DFT results

DFT (LDA) run on NiPtTe₂ in #160 finished: formation energy = -0.11 eV/atom
DFT (LDA) run on B₄N₃As in #187 (remark: doubtful: it includes the strain energy of another functional's geometry) finished: formation energy = 0.08 eV/atom
SevenNet-0 (machine-learned potential) run on Cu₂NiCo₂ in #71 finished: formation energy = 0.08 eV/atom
SevenNet-l3i5 (machine-learned potential) run on ordered In₀.₂Ga₀.₄Al₀.₄As in #44 finished: formation energy = -0.38 eV/atom
rVV10 run on wurtzite MgS, started as wurtzite (remark: doubtful: it includes the strain energy of another functional's geometry) finished: formation energy = -1.60 eV/atom; vs measured: MgS (rock-salt, Fm-3m): formation enthalpy -351 kJ/mol (298 K)
DFT-r2SCAN run on SiC in #194 (remark: doubtful) finished: formation energy = 0.50 eV/atom; vs measured: SiC (cubic, F-43m): formation enthalpy -65 kJ/mol, or -0.337 eV/atom
MACE-MPA-0 (machine-learned potential) run on Mg3CdCu4O8 in Pm finished: formation energy = -1.41 eV/atom
DFT-PBEsol run on ordered NiIn₁.₅Al₀.₅ in #65 finished: formation energy = -0.20 eV/atom
PBE+D3(BJ) run on Cs₂GeF₆ in #225 finished: formation energy = -2.80 eV/atom
PBE+D3(BJ) run on PtHfSe₄ in #12 finished: formation energy = -0.75 eV/atom
r²SCAN+rVV10 run on GeGa₂S₄ in #166 (remark: doubtful: it includes the strain energy of another functional's geometry) finished: formation energy = -0.57 eV/atom
DFT-r2SCAN run on Mo₂VTaP₄ in #25 finished: formation energy = -0.81 eV/atom
DFT-r2SCAN run on VAg₂F₆ in #164 (remark: doubtful: it includes the strain energy of another functional's geometry) finished: formation energy = -2.16 eV/atom
DFT-PBE run on SnTiPbSrS₆ in #216 finished: formation energy = -0.74 eV/atom
PET-MAD-S 1.6 (machine-learned potential) run on InCuAg₂Au in #160 finished: formation energy = 0.08 eV/atom
PBE+U run on WCrO₅ in #85 finished: formation energy = -1.94 eV/atom
DFT-PBE run on Cu₃Pt₂Fe₂ in #139 finished: formation energy = -0.10 eV/atom
DFT-r2SCAN run on NaMgAlS3 in C2/c finished: formation energy = -1.28 eV/atom
DFT-PBE run on Nb₂WHfO₈ in #47 finished: formation energy = -2.48 eV/atom
DFT (LDA) run on AlGaInSb₃ in #186 (remark: doubtful: it includes the strain energy of another functional's geometry) finished: formation energy = -0.09 eV/atom
DFT-r2SCAN run on ordered CuGa₀.₅Al₀.₅O₂ in #164 finished: formation energy = -1.87 eV/atom
DFT-PBEsol run on CrSO6 in P4mm (remark: doubtful) finished: formation energy = -1.10 eV/atom
PET-OMat-S (machine-learned potential) run on ZnS in #156 finished: formation energy = -0.82 eV/atom; vs measured: ZnS (cubic, F-43m): formation enthalpy -205.2 kJ/mol (298 K)
DFT (LDA) run on Ga₂B₃P₅ in #44 (remark: doubtful: it includes the strain energy of another functional's geometry) finished: formation energy = -0.26 eV/atom